First-principles data

We ran r²SCAN+rVV10 on a (30-1) slab of Ge2AsTe6 (C2/c, monoclinic) and found that its surface energy per unit area is 0.3 J m-2.

When La3Ga5ZrO14 (P321, trigonal) is calculated with DFT (r2SCAN), the rigidity modulus is 48 GPa and the Young's modulus is 128 GPa.